crystal; symmetry; system; functional; remark; result
ordered Hg₀.₇₅Zn₀.₂₅Se; Amm2, No. 38; -; PBEsol+D3(BJ); -; calculated electronic band gap 0.00 eV
InAu₂Al₂P₅; C222₁, No. 20; -; r²SCAN; -; enthalpy of formation -0.19 eV per atom
Ta₃Mo₂Rh; P4/mmm, No. 123; -; SevenNet-l3i5 (machine-learned potential); -; enthalpy of formation -0.33 eV per atom
CSe₂; P6₃/mmc, No. 194; -; r2SCAN+rVV10; -; enthalpy of formation 1.66 eV per atom
MgVO₃; Cmcm, No. 63; (100) biaxial strain, ε = +2.4%; HSE06; -; magnetic moment per atom 0.20 μB/atom
NaBa₂O₆Br; Fm3̄m, No. 225; -; PBEsol; doubtful; mh* (harmonic average over directions) 1.805 m_e
CaLuSi₂; Amm2, No. 38; -; HSEsol; -; average volume per atom 21.1 Å³ per atom
MgSc4Al5; P4/mmm; +3% biaxial strain in the (001) plane; r²SCAN; -; "cell parameter a 3.286 Å; length of lattice vector c 17.81 Å; volumetric mass density 2.928 g/cm3; mean nearest-neighbour (NN) spacing 2.918 Å; minimum first-shell coordination distance d_min of Mg 2.867 Å; largest Mg–ligand distance in the first coordination shell 3.286 Å"